Crystal & Symmetry & Case & Functional & Remark & Activation energy of diffusion at a fixed vacancy concentration [eV] \\
\hline
WSi2 & I4/mmm, no. 139 & vacancy-mediated migration of Bi, on the Si sublattice, in a pair with one Si vacancy & optB86b-vdW on r2SCAN geometries & the same calculation in r2SCAN missed its lab check; may not be converged with the cell's size & -0.15 \\